Calculated properties

| Crystal | System | Theory | Remark | Result |
|---|---|---|---|---|
| amorphous InGaZnO4 (a-InGaZnO4) | O atom (bonded to 4 Zn; 2.56 Å from the defect) at an O vacancy (charge +2; the missing O was bonded to 1 In, 1 Ga and 2 Zn; nearest metals Zn at 1.9 Å, Ga at 2.1 Å, Zn at 2.5 Å, In at 3.0 Å and Ga at 3.1 Å) | LAK on r²SCAN geometries | such values missed their lab check; a learned potential made the glass; the sign means little, as η is near 1 | ¹⁷O NMR quadrupolar coupling parameter C_Q 2.02 MHz |
| non-crystalline In–Ga–Zn oxide with [In]:[Ga]:[Zn] = 2:1:1 | O atom (bonded to 3 In; 3.85 Å from the defect) at an O vacancy (charge 0; the missing O was bonded to 2 In and 1 Ga; nearest metals In at 1.6 Å, In at 1.8 Å, In at 2.7 Å, Ga at 2.8 Å and Ga at 3.4 Å) | HSE06 on r²SCAN geometries | such values missed their lab check; a learned potential made the glass | ¹⁷O NMR quadrupolar coupling parameter C_Q 3.78 MHz |
| non-crystalline In–Ga–Zn oxide with [In]:[Ga]:[Zn] = 5:1:3 | O atom (bonded to 2 In and 2 Zn; 3.20 Å from the defect) at interstitial H (charge -1; as a hydroxyl; nearest metals Zn at 2.6 Å, In at 2.6 Å, Zn at 3.0 Å, In at 3.0 Å and In at 3.2 Å) | LAK on r²SCAN geometries | such values missed their lab check; a learned potential made the glass; it may ionize in a larger cell; metals trap two of the electrons, and in HSE06 such forms are almost never as stable as charge +1; includes a lasting rearrangement of the glass | ¹⁷O NMR quadrupolar coupling parameter C_Q 1.73 MHz |
| non-crystalline In–Ga–Zn oxide with [In]:[Ga]:[Zn] = 1:3:6 | O atom (bonded to 1 Ga and 3 Zn at 1.84 to 2.13 Å), defect-free, quenched sample 1 | r²SCAN with semicore states | such values missed their lab check; a learned potential made the glass | ¹⁷O NMR quadrupolar coupling parameter C_Q 2.67 MHz |
| amorphous In-Ga-Zn oxide (In:Ga:Zn = 3:1:1) | O atom (bonded to 3 In; 3.45 Å from the defect) at an O vacancy (charge 0; the missing O was bonded to 4 In; nearest metals In at 1.9 Å, In at 2.0 Å, In at 2.6 Å, In at 2.6 Å and In at 3.6 Å) | LAK on r²SCAN geometries | such values missed their lab check; a learned potential made the glass | ¹⁷O NMR quadrupolar coupling parameter C_Q 4.20 MHz |
| amorphous Ga2O3 (a-Ga2O3) | O atom (bonded to 3 Ga at 1.85 to 1.97 Å), defect-free, quenched sample 4 | HSE06 on r²SCAN geometries | such values missed their lab check; a learned potential made the glass | ¹⁷O NMR quadrupolar coupling parameter C_Q 4.47 MHz |
| non-crystalline In–Ga–Zn oxide with [In]:[Ga]:[Zn] = 1:3:2 | O atom (bonded to 1 In, 1 Ga and 1 Zn at 1.83 to 2.08 Å), defect-free, quenched sample 7 | HSE06 on r²SCAN geometries | such values missed their lab check; a learned potential made the glass | ¹⁷O NMR quadrupolar coupling parameter C_Q 5.20 MHz |
| In-Zn-O in the amorphous phase (In:Zn at. ratio 1:3) | O atom (bonded to 1 In and 3 Zn; 4.00 Å from the defect) at an O vacancy (charge 0; the missing O was bonded to 2 In and 1 Zn; nearest metals Zn at 1.6 Å, In at 1.9 Å, In at 2.3 Å, Zn at 2.7 Å and Zn at 3.1 Å) | HSE06 on r²SCAN geometries | such values missed their lab check; a learned potential made the glass; it may ionize in a larger cell | ¹⁷O NMR quadrupolar coupling parameter C_Q 3.20 MHz |
| Ga-Zn-O in the amorphous phase (Ga:Zn at. ratio 2:1) | O atom (bonded to 2 Ga and 1 Zn; 3.06 Å from the defect) at an O vacancy (charge 0; the missing O was bonded to 3 Ga; nearest metals Ga at 1.6 Å, Ga at 1.7 Å, Ga at 2.4 Å, Ga at 2.8 Å and Zn at 3.1 Å) | DFT (r2SCAN) | such values missed their lab check; a learned potential made the glass; includes a lasting rearrangement of the glass; the sign means little, as η is near 1 | ¹⁷O NMR quadrupolar coupling parameter C_Q 4.40 MHz; EFG asymmetry parameter η 0.96 |
| In-Ga-O in the amorphous phase (In:Ga at. ratio 1:1) | O atom (bonded to 1 In and 3 Ga; 2.71 Å from the defect) at interstitial H (charge -1; as H on metal; nearest metals Ga at 1.6 Å, Ga at 2.5 Å, Ga at 2.5 Å, In at 2.9 Å and Ga at 3.2 Å) | HSE06 on r²SCAN geometries | such values missed their lab check; a learned potential made the glass; usually not the lowest form at this charge; the sign means little, as η is near 1 | ¹⁷O NMR quadrupolar coupling parameter C_Q -2.85 MHz |
| non-crystalline In–Ga–Zn oxide with [In]:[Ga]:[Zn] = 2:2:1 | O atom (bonded to 1 In and 2 Ga; 3.14 Å from the defect) at interstitial H (charge +1; as a hydroxyl; nearest metals Zn at 2.4 Å, In at 2.4 Å, Zn at 2.6 Å, Ga at 2.7 Å and Zn at 2.9 Å) | HSE06 on r²SCAN geometries | such values missed their lab check; a learned potential made the glass | ¹⁷O NMR quadrupolar coupling parameter C_Q 6.22 MHz |
| non-crystalline In–Ga–Zn oxide with [In]:[Ga]:[Zn] = 10:1:1 | O atom (bonded to 2 In and 1 Ga; 2.80 Å from the defect) at interstitial H (charge -1; as H on metal; nearest metals In at 1.9 Å, In at 2.3 Å, In at 2.9 Å, Ga at 3.1 Å and Ga at 3.4 Å) | DFT (r2SCAN) | such values missed their lab check; a learned potential made the glass; usually not the lowest form at this charge | ¹⁷O NMR quadrupolar coupling parameter C_Q 4.11 MHz; EFG asymmetry parameter η 0.76 |